First-principles data

[DFT (r2SCAN)] Si (silicon), calcium on a lattice site, off-site Ca, q = +1, total spin moment 1 μB (remark: rough, as its spin state depends on the k-points; its structure depends on the supercell's size): length of each of the 2 shortest Ca–Si contacts, counting neighbors of Ca and of its unrelaxed position = 2.78 Å, d(Ca–Si) for the 3rd–4th closest Si atoms among the neighbours of Ca and of its original site = 2.95 Å
[hybrid DFT (HSE06)] zinc-blende GeSi, calcium atom occupying a germanium lattice site, chemically ordered cell, net defect charge -2, Ca relaxes away from the substitutional site (remark: from a small supercell, whose images affect the defect strongly): length of each of the 3 shortest Ca–Si contacts, counting neighbors of Ca and of its unrelaxed position = 2.81 Å, spring constant for stretching between calcium and each of the 3 closest silicon atoms adjacent to it or to its initial position = 4.8 eV/Å², distance r(Ca–Si) to the 4th nearest Si (counting atoms neighbouring Ca or its site before relaxation) = 2.86 Å, longitudinal spring constant between calcium and its 4th nearest silicon atom among the neighbors of its relaxed and initial positions = 4.2 eV/Å²